product complex of the gas-phase ligand exchange Ni(acac)2 + Al(CH3)2Cl → Ni(acac)Cl + Al(acac)(CH3)2, triplet; acac: acetylacetonate; ωB97X-D3(BJ); internuclear distance R(O–Al) of the additional bond between the two reactant fragments 1.86 Å; bond order (Mayer) of the additional O···Al bonding interaction between the reactants 0.57; Hirshfeld charge of the first reactant fragment 0.38 e; fragment spin population of reactant 1 1.89